LAK on r2SCAN geometries gives an O atom (bonded to 1 Ga and 2 Zn; 2.88 Å from the defect) at interstitial H (charge -1; as a hydroxyl; nearest metals Ga at 2.4 Å, Ga at 2.5 Å, Zn at 2.5 Å, Zn at 3.2 Å and In at 3.4 Å) in low-density amorphous structure of InGaZnO₄ at 4.75 grams per cubic centimetre (remark: such values missed their lab check; a learned potential made the glass; metals trap two of the electrons, and in HSE06 such forms are almost never as stable as charge +1; includes a lasting rearrangement of the glass) a nuclear quadrupole coupling constant C_Q of ¹⁷O of 4.77 MHz.